First-principles data

RbBrCl3 in P1
functional: r2SCAN+rVV10
volume: 31 Å³ per atom

scheelite-type lutetium orthovanadate in I41/a
functional: r2SCAN meta-GGA
quadrupole coupling size (V): 7.01 MHz
highest NQR line (V): 1.50 MHz
field gradient Vzz (O): 3.19 ×10²¹ V/m²
field gradient's asymmetry (O): 0.65
quadrupole coupling size (O): 1.97 MHz
highest NQR line (O): 0.554 MHz

ScCu3 in Pm-3n
functional: r2SCAN meta-GGA
volume: 14 Å³ per atom

TaPd5As in P4/mmm
functional: r2SCAN meta-GGA
shear modulus: 45.6 GPa
Young's modulus: 126 GPa
Poisson ratio: 0.38
density: 11.7 g/cm³
hydrostatic bulk modulus: 175 GPa
universal anisotropy index: 0.57

DyWC2 in Pnma
functional: r2SCAN meta-GGA
nearest neighbours (W–C): 2.02 Å
nearest neighbours (Dy–C): 2.45 Å

ErFeC2 in Amm2
functional: r2SCAN meta-GGA
shear modulus: 97.0 GPa
Young's modulus: 243 GPa
Poisson ratio: 0.25
density: 8.59 g/cm³
hydrostatic bulk modulus: 153 GPa
universal anisotropy index: 0.53

LuScCoSi2 in C2/m
functional: r2SCAN meta-GGA
formation energy: -0.8 eV per atom

KMo3S3 in P63/m
functional: r2SCAN+rVV10
interband ε2 (0.5 eV): 0.00
interband ε2 (0.75 eV): 0.00
interband ε2 (1 eV): 0.00
interband ε2 (1.25 eV): 0.03
interband ε2 (1.5 eV): 2.2
interband ε2 (2 eV): 3.3

ordered Rb1.5K0.5ZnSn in Pm
functional: r2SCAN meta-GGA
field gradient Vzz (K): -0.65 ×10²¹ V/m²
field gradient's asymmetry (K): 0.83
quadrupole coupling size (K): 0.947 MHz
highest NQR line (K): 0.525 MHz
field gradient Vzz (Zn): -13.0 ×10²¹ V/m²
field gradient's asymmetry (Zn): 0.29

InSiSe in R-3m
functional: r2SCAN+rVV10
mean Bader basin volume (In): 22.2 Å³
mean Bader basin volume (Si): 22.8 Å³
mean Bader basin volume (Se): 33.7 Å³

BaMoTeO5F2 in P21/c
functional: r2SCAN meta-GGA
bulk over shear modulus: 1.93
longitudinal sound speed: 3.63 km/s
transverse sound speed: 2.01 km/s
mean sound speed: 2.24 km/s
Debye temperature: 268 K
minimum lattice thermal conductivity: 0.69 W/(m K)

Ta7Te12 in C2/m
functional: r2SCAN+rVV10
magnetic moment: 0.0 μB per atom